Computed values

compound & space group & case & functional & remark & result \\
\hline
gaseous Pt(OH)2 & - & name: dihydroxoplatinum & CCSD(T)//ωB97X-D3(BJ) & not checked against measurements; a ground state's spin is unsure & ionisation energy (vertical) 9.72 eV; adiabatic ionization energy (AIE) 9.53 eV; electron affinity at the fixed neutral geometry 2.35 eV; EA_ad 2.62 eV \\
SiMeCl3 adsorbed on α-cristobalite SiO2(101) with 4.9 single silanols per nm² & - & molecularly adsorbed at 0.61 per nm² & r²SCAN+rVV10 & this method missed its lab check & adsorption energy, defined as E(adsorbate/surface) − E(surface) − E(free adsorbate) -0.48 eV \\
gas-phase reaction Al(CH3CH(CH3)O)(CH3)2 + SiH(OSiH3)3 → Al(Si(OSiH3)3)(CH3)2 + CH3CH(CH3)OH & - & second reactant: a molecular model of a hydride; surface modeled: silica & transition-state theory with Eckart tunneling on PBE0-D3(BJ)//ωB97X-D3(BJ) & not checked against measurements; another of the model's groups binds in the highest saddle, which may lie too low & log10 k at 100 °C (high-pressure limit, k in cm³ molecule⁻¹ s⁻¹) -31.4; log10 k at 200 °C (high-pressure limit, k in cm³ molecule⁻¹ s⁻¹) -28.2; log10 k at 300 °C (high-pressure limit, k in cm³ molecule⁻¹ s⁻¹) -26.1; log10 k at 400 °C (high-pressure limit, k in cm³ molecule⁻¹ s⁻¹) -24.6 \\
clean (111) surface of platinum & - & reaction MoCp2H2 → MoH2(C5H5)* + C5H5* (MoCp2H2 = bis(cyclopentadienyl)dihydridomolybdenum), 1.07 nm² slab cell, gas phase at 10 Pa & transition-state theory on rev-vdW-DF2//r²SCAN+rVV10 & this method missed its lab check on sticking probabilities; a higher saddle may lie on the way; its electronic state is in doubt; the adsorbed molecule has a nearly broken bond; the path was followed in a higher electronic state & activation energy of the reaction from the adsorbed state, from the local Arrhenius slope at 250 °C 0.37 eV; common logarithm of the forward reaction rate coefficient (per second, from the adsorbed state) at 250 °C 10.2 \\
In$_{2}$O$_{3}$ in the amorphous phase & - & O atom (bonded to 3 In; 3.78 Å from the defect) at interstitial H (charge +1; as a hydroxyl; nearest metals In at 2.6 Å, In at 2.8 Å, In at 2.9 Å, In at 3.2 Å and In at 3.3 Å) & r2SCAN meta-GGA & not checked against measurements; a learned potential made the glass; without the cell's charged background, about 0.2 eV higher per unit of positive charge; with the core hole its sign may differ & O 1s BE shift (initial state only) vs. mean O BE of the defect-free film -0.25 eV; defect-induced initial-state shift in the O 1s binding energy of the same atom 0.31 eV \\
cubic La$_{3}$Al & Pm$\bar{3}$m & cell and coordinates from the r²SCAN meta-GGA & r²SCAN+SOC & the lattice has imaginary phonons at 295 K in one or more functionals & ρ₀λ figure of merit in the constant-mean-free-path approximation 11.8 ×10⁻¹⁶ Ω m² \\
clean (0001) surface of cobalt & - & reaction Ru(C6H6)(chd) → Ru(chd)* + C6H6* (Ru(C6H6)(chd) = (benzene)(1,3-cyclohexadiene)ruthenium), 0.84 nm² slab cell, gas phase at 10 Pa & transition-state theory on r²SCAN+rVV10 & this method missed its lab check on sticking probabilities; a higher saddle may lie on the way; crowded by its periodic images; the adsorbed molecule has a nearly broken bond; the saddle may be that of another motion & activation energy of the reaction from the adsorbed state, from the local Arrhenius slope at 250 °C 0.81 eV; lg(A/s⁻¹) for the forward reaction of the adsorbed reactant, T = 250 °C 12.6; common logarithm of the forward reaction rate coefficient (per second, from the adsorbed state) at 250 °C 4.7; log10(forward TOF / s⁻¹) at 250 °C, without the back reaction 4.1 \\
4H-SiC & - & O$_{C}$-H$_{i}$ pair, global-minimum configuration found for each charge state & HSE06 hybrid DFT & not checked against measurements & minimum eigenvalue of the elastic dipole tensor P(q = -1), electron chemical potential at the VBM (positive for a defect that expands the host) -7.5 eV; median eigenvalue of P$_{ij}$ for q = -1 and E$_{F}$ = E$_{v}$ (positive = lattice expansion) 4.8 eV; P$_{max}$(q = -1, E$_{F}$ = E$_{VBM}$), largest eigenvalue of the elastic dipole tensor (positive = expansion) 23.5 eV \\
polar orthorhombic (Pca21) ZrO2 with Sc on 6.25% of the cation sites and compensating vacancies on 1.56% of the O sites & - & (111) film at 0% biaxial strain, one quasi-random Zr30Sc2O63 cell, lowest unconstrained path found for polarization reversal in 32 formula units & r²SCAN+rVV10 & not checked against measurements; its saddle is one of uniform reversal & ΔE$_{sw}$ (switching barrier) 28.2 meV per formula unit \\
the gas-phase dissociative electron attachment e⁻ + SnBr2I → SnBr2⁻ + I & - & - & CCSD(T)//ωB97X-D3(BJ) & not checked against measurements & minimum energy thermochemically required for the reaction at 0 K -0.95 eV \\
monoclinic CuAl & C2/m & Ru$_{Al}$, Al sublattice 2d, lattice parameter β = 125° & r²SCAN + defect scattering theory & not checked against measurements & direction-averaged residual resistivity per atomic percent in the dilute limit 24.5 μΩ cm per at.%; dilute-limit defect resistivity per at.% for current along a 28.7 μΩ cm per at.%; Δρ$_{0}$,b/c in the dilute limit 20.4 μΩ cm per at.%; Δρ$_{0}$,c per at.% in the dilute limit 18.6 μΩ cm per at.% \\
phosphorus on the Al sublattice at the Σ3 (112)[1$\bar{1}$0] symmetric tilt grain boundary in NiAl with the CsCl structure & - & solute concentration per unit boundary area: 1.24 nm⁻² & GGA-PBEsol & not checked against measurements & E$_{seg}$ (best site, relative to the matching site in bulk NiAl, negative if bound) -0.36 eV \\
the gas-phase dissociative electron attachment e⁻ + TiF4(NHMe2) → TiF3(NHMe2) + F⁻ & - & - & PBE0-D3(BJ)//ωB97X-D3(BJ) & not checked against measurements & minimum energy thermochemically required for the reaction at 0 K 2.10 eV \\
hydrogen-terminated Ge(001)-2×1 surface & - & reaction H* + H* → H2(g) (recombinative desorption) with one atom from each of two neighbouring top atoms that aren't dimerised (GeH-H and SnH-H), surface cell area 2.56 nm² & HSE06-D3(BJ)//r²SCAN+rVV10 & not checked against measurements & overall reaction energy, products separated -0.23 eV; pre-desorption reaction energy (to adsorbed products) -0.29 eV; energy required to desorb the gaseous product 0.06 eV \\
NH$_{3}$ adsorbed on the clean NiSi(010) surface, indexed in the Pnma setting with b shortest & - & molecularly adsorbed at 0.89 per nm² & r²SCAN+rVV10 & the thin slab distorts; the surface is metastable, as it has a lower form & net atoms-in-molecules (Bader) charge on the adsorbate -0.02 e; Δφ upon adsorption -0.82 eV \\
TiHCl$_{3}$(a) + H(a) → TiCl$_{3}$(a) + H$_{2}$(a) on Al$_{3}$Ti(110) (Al-terminated) & - & - & r²SCAN+rVV10//rev-vdW-DF2 & this method puts whole depositions too far uphill; may include the slab's own magnetism & Δ$_{r}$E for separately adsorbed species 0.62 eV \\
low-density non-crystalline InGaZnO$_{4}$ (mass density 5.53 g/cm³) & - & O atom (bonded to 2 In and 2 Zn; 3.40 Å from the defect) at interstitial H (charge +1; as a hydroxyl; nearest metals Zn at 2.4 Å, Ga at 2.5 Å, Ga at 2.5 Å, In at 2.6 Å and In at 3.0 Å) & HSE06 on r²SCAN geometries & such values missed their lab check; a learned potential made the glass & oxygen-17 quadrupolar coupling C_Q -1.64 MHz \\
organosilicate glass (SiCOH) with CH3/Si = 1 (Si$_{22}$C$_{22}$O$_{33}$H$_{66}$ model) & - & one HCl molecule, static geometry at the minimum-energy site of one simulation cell, centre 2.69 Å from the closest atom of the guest-free glass, closest contact H···O = 1.84 Å & r²SCAN+rVV10 & the glass is a bond-switching model & rigid-host harmonic ω$_{max}$ of the guest 2580 1/cm; ω$_{harm}$ of the guest (2nd highest mode, fixed host) 530 1/cm; 3rd highest guest harmonic frequency in the frozen-host approximation 440 1/cm; 4th highest harmonic frequency from the guest-only partial Hessian 120 1/cm; 5th highest harmonic frequency from the guest-only partial Hessian 90 1/cm; 6th highest harmonic frequency from the guest-only partial Hessian 70 1/cm \\
amorphous In-Ga-Zn oxide (In:Ga:Zn = 4:1:1) & - & H atom (of a hydroxyl; nearest O at 0.980 and 2.68 Å; its O has In at 2.18 Å (which has 6 O), In at 2.21 Å (6 O)) at interstitial H (charge -1; as a hydroxyl; nearest metals In at 2.3 Å, Zn at 2.4 Å, In at 2.6 Å, In at 2.7 Å and In at 3.4 Å) & r2SCAN meta-GGA & such values missed their lab check, which had only other elements; a learned potential made the glass; it may ionize in a larger cell; metals trap two of the electrons, and in HSE06 such forms are almost never as stable as charge +1; includes a lasting rearrangement of the glass & ²H quadrupolar coupling constant (C_Q) 0.260 MHz; EFG tensor asymmetry 0.04 \\
Si(100)-(2×1), with one H on each dimer atom & - & reaction Si-H* + Si2Cl6 → Si-Cl* + SiH(SiCl3)Cl2, 1.18 nm² cell & r²SCAN+rVV10 & - & bond distance of the new Si-Cl bond in the final state 2.08 Å \\
amorphous In-Ga-Zn oxide (In:Ga:Zn = 1:3:2) & - & O atom (bonded to 1 In, 1 Ga and 1 Zn at 1.82 to 2.17 Å), defect-free, quenched sample 2 & r2SCAN meta-GGA & such values missed their lab check; a learned potential made the glass & oxygen-17 quadrupolar coupling C_Q 4.94 MHz; EFG tensor asymmetry 0.42 \\
H at an interstitial site in amorphous In-Zn oxide (In:Zn = 5:1 at. ratio) & - & mean value over the sites & HISS & a learned potential made the glass; not checked against measurements; some of its traps are shallow in r2SCAN, and may ionise in a larger cell & trap depth E$_{c}$ − E$_{t}$ (1+/1-) -0.86 eV; depth of the ε(+1/-1) transition level below the CBM, after any downhill hop at each charge -0.87 eV \\
amorphous indium-gallium oxide (1:5 In:Ga) & - & O atom (bonded to 1 In and 2 Ga at 1.87 to 2.13 Å), non-defective cell, melt-quench realization 2 & r²SCAN with semicore states & such values missed their lab check; a learned potential made the glass & oxygen-17 quadrupolar coupling C_Q 6.55 MHz \\
ZnF$_{2}$ (110) & - & ligand transfer F* + AlCl(CH3)2 → CH3* + AlFCl(CH3), which hands CH3 to a top Zn atom (originally bonded to 5 F), surface unit cell of 1.65 nm² & rev-vdW-DF2//r²SCAN+rVV10 & not checked against measurements & pre-reaction adsorption energy, negative for a bound state -1.77 eV; energy change of reaction, separated reactants to products after desorption 0.13 eV; energy of the adsorbed products relative to the separated reactants, before desorption -1.79 eV; E$_{des}$(product) 1.92 eV; reaction energy from the separated reactants to the separated products, in the surface's lowest form found -0.20 eV \\